First-principles data

compound, symmetry, functional, bandgap calculated using HSE06 with SOC [eV], spin splitting at the top of the valence band with the HSE06 hybrid functional [meV], coefficient of the k-linear term in the valence-band-edge spin splitting calculated with HSE06 [eV Å], relative weight of the Rashba component in the HSE06 valence-band-edge spin texture [%], HSE06 spin splitting at the conduction band minimum [meV], linear spin-splitting coefficient at the conduction band minimum (HSE06) [eV Å]
monoclinic MgZn2Te3, Cc, HSE06 with spin-orbit coupling, 2.22, 0.000, 0.01, 0.00, 0.000, 0.02